Simulation summary

At the DFT-r2SCAN level, UZnRbTe₃ [Cmcm] shows an atomic volume of 36.8 A^3/atom.

At the DFT-HSE06 level, Hg₃OCl₂ [Imma] shows a calculated direct band gap of 1.78 eV.

At the r2SCAN+rVV10 level, InRb₂AsCl₆ [Fm3̄m] shows a magnetic moment of 0.00 μ_B/atom.

According to r2SCAN+rVV10, Cu₄CaAs₂ [R3̄m] has a magnetic moment of 0.00 μ_B/atom.

According to DFT-PBEsol, Sc3Pt4Si4 [Immm] has a magnetic moment of 0.00 μ_B/atom.

At the DFT-r2SCAN level, Ti4Nb5Cu [R-3m] shows a highest magnetic moment on any atom of 0.43 Bohr magnetons, a J_s of 0.00 T and an abs((N_↑ − N_↓)/(N_↑ + N_↓)) at E_F of 0.0 %.

At the DFT-r2SCAN level, Ruddlesden-Popper Fe₂Sr₃O₇ shows a crystal density of 5.48 g/cc, a signed distance to the hull of all other phases (positive above) of 0 meV atom⁻¹, an E_coh per atom of 5.31 eV atom⁻¹ and a DOS(E_F) of 0.12 per eV per atom.

According to DFT-r2SCAN, TaSc₄N₅ [R3̄m] has an atomic volume of 11.1 A^3/atom.